Simulation summary

crystal; space group; system; functional; remark; highest Γ-point phonon frequency [cm-1]
ordered TaAs₁.₅P₀.₅; #8; -1% uniaxial strain along [001]; PBEsol; without LO-TO splitting; 351
ordered AlSb₀.₂₅As₀.₇₅; #215; +0.75% biaxial strain in the (001) plane; GFN1-xTB (tight binding); without LO-TO splitting; 361